Calculated properties

Formula  Symmetry  Case  Theory  Remark  ⁷⁵As NQCC [MHz]  N↑ − N↓ in the atom's Voronoi cell [electrons]
zinc-blende GaAs  F-43m  W on Ga's site, charge 0, spin 1/2, about D2d symmetry, nucleus: As with 1 W at 2.45 Å and 3 Ga at 2.47 Å, 2.45 Å from the atom with the most spin, mean of 4 alike  DD-PBE0 on HSE06 geometries  the ground state is unsure  -71.2  0.006